| Crystal | System | Theory | Remark | Initial-state chemical shift of the In 1s binding energy from its mean in the defect-free film [eV] | Initial-state chemical shift of the In 1s XPS binding energy from the same atom's defect-free value [eV] |
|---|---|---|---|---|---|
| amorphous InGaZnO4 of low density (4.75 g/cm³) | In atom (bonded to 4 O and 1 H; to 4 O without the defect; 2.12 Å from the defect) at interstitial H (charge -1; as H on metal; nearest metals Zn at 1.7 Å, In at 2.1 Å, Zn at 2.9 Å, In at 2.9 Å and Ga at 3.3 Å) | r²SCAN | not checked against measurements; a learned potential made the glass; usually not the lowest form at this charge; without the cell's charged background, about 0.2 eV higher per unit of positive charge; with the core hole its sign may differ | 0.14 | -0.30 |